Calculated properties

r²SCAN with HSE06's shift run on amorphous lanthanum hafnium titanium oxide (Hf/(La+Hf+Ti) = 0.35, Ti/(La+Hf+Ti) = 0.17) (remark: a learned potential made the glass) finished: calculated Tauc gap = 4.83 eV, refractive index at 633 nm = 2.080
r²SCAN+D3 run on amorphous Se-Ge-Te (27 at.% Ge and 17.5 at.% Te, balance Se) (remark: a learned potential made the glass) finished: formation energy = -0.116 eV/atom
r²SCAN+rVV10 run on amorphous zirconium tantalum lutetium oxide (Ta/(Zr+Ta+Lu) = 0.4, Lu/(Zr+Ta+Lu) = 0.07) (remark: a learned potential made the glass) finished: density = 6.747 g/cm³, Young's modulus = 109 GPa, mean coordination of the cations = 6.14, mean bond length = 2.080 Å, formation energy = -3.38 eV/atom
r2SCAN meta-GGA run on amorphous Co-B-C (22 at.% B and 8 at.% C, balance Co) (remark: a learned potential made the glass) finished: density = 8.054 g/cm³, mean coordination = 11.4, mean bond length = 2.347 Å, formation energy = 0.100 eV/atom